DFT results

PBEsol + Boltzmann transport with a constant mean free path run on TiP2 (space group Pnma, #62), DFT-r2SCAN optimised structure, b0 < a0 < c0 (remark: not checked against measurements) finished: transverse orbital magnetoresistance Δρ/ρ (averaged over three axes, with field times mean free path at 100 T nm) = 3.3 %, transverse orbital magnetoresistance Δρ/ρ (averaged over three axes, with field times mean free path at 1000 T nm) = 74 %, longitudinal orbital magnetoresistance Δρ/ρ (averaged over three axes, with field times mean free path at 100 T nm) = 1.2 %, longitudinal orbital magnetoresistance Δρ/ρ (averaged over three axes, with field times mean free path at 1000 T nm) = 16 %